First-principles data

At the r²SCAN on r²SCAN+rVV10 geometries level, a Cl atom (bonded to W, and to 2 Mo of the surface) of intact adsorbed WCl5 on p(2×1)-O/Mo(110) (0.5 ML, threefold hollow) (coverage 0.89 per nm²) (remark: partly dissociated, with a bond stretched by over 18%; at best metastable, as a reacted form is lower; may include a change of magnetic state) shows a Bader charge of Cl (with the core hole, counting its charge) of -0.04 e and an adsorbate's gain of Bader electrons with the core hole (which overstates the charge transfer) of 0.58.